Simulation summary

compound  space group  system  method  formation enthalpy [eV/atom]
V7Pt  I4/mmm  -  DFT-PBE  -0.24
tetragonal PdCu4  P42/m, tetragonal  -  DFT-PBE  -0.07
LuNiF7  P21  no spin  r2SCAN+U  -2.79
hexagonal KIr3B2  P6/mmm, hexagonal  no spin  DFT-r2SCAN  -0.22